Calculated properties

[r²SCAN+U] Fe2Na3SbO6 [C2/m, #12]: largest atomic moment = 3.49 μB, magnetisation = 0.00 T, lead of parallel spins over the best other order = -2 meV per magnetic atom
[r²SCAN, quasi-harmonic to first order] Hf2Pa2ThP5 [R-3m, #166]: mean linear thermal expansion at 300 K by r2SCAN = 7.4 10⁻⁶/K, mean linear thermal expansion from 300 to 1000 K by r2SCAN = 8.2 10⁻⁶/K, mean Grüneisen parameter at 300 K by r2SCAN = 1.62, thermal pressure coefficient at 300 K by r2SCAN = 2.98 MPa/K
[HSE06] RhCu2LiCl6 [C2, #5]: computed least direct gap = 2.55 eV
[HSE06] PtCu2Cl6 [R-3, #148]: computed least direct gap = 2.09 eV
[HSE06] ScHF4 [C2/m, #12]: computed band gap = 8.81 eV
[r²SCAN] TlSe-type thallium monosulfide: electronic permittivity by r2SCAN = 8.54
[r²SCAN+U] Pd3Ni2Rb5F15 [R-3m, #166]: largest atomic moment = 1.69 μB, magnetisation = 0.00 T, lead of parallel spins over the best other order = -287 meV per magnetic atom
[PBE] epsilon-silver vanadium oxide: formation energy = -1.92 eV per atom